Computed values

## clean (10-10) surface of GaN, surface Ga atom (bonded to 3 N, and to Cl of the adsorbate; 0.2 Å below the adsorbate-free surface's top heavy atom) beside intact adsorbed Cl2, θ = 1.01 nm⁻²
r²SCAN+rVV10 results
remark: at best metastable, as a reacted form is lower
minimum bond distance r<sub>min</sub>(Ga–N): 1.87 angstrom
length of the longest gallium–nitrogen bond: 1.89 angstrom
Ga–Cl bond length to the adsorbate: 2.34 angstrom